Simulation summary

* CsCl-type iron monoaluminide, (110) surface plane, film 6.1 angstroms in thickness: PBE+rVV10L (remark: doubtful: it includes the strain energy of another functional's geometry) surface energy 2.32 J/m2
* Mg2Cl3Br (space group P-6m2), (11-20) surface, 6.5 Å film: PET-OMAD-S (machine-learned potential) surface energy 0.08 J/m2
* hexagonal zinc telluride (space group No. 186), (11-20) surface plane, film 4.4 angstroms in thickness: SevenNet-l3i5 (machine-learned potential) surface energy 0.15 J/m2; vs experiment: ZnTe (F-43m): surface energy 0.56 J/m² ((110) face, fracture energy, fracture experiments)
* FeCoPd2 (space group No. 47), (110) surface plane, film 4.4 angstroms in thickness: MACE-MPA-0 (machine-learned potential) surface energy 1.54 J/m2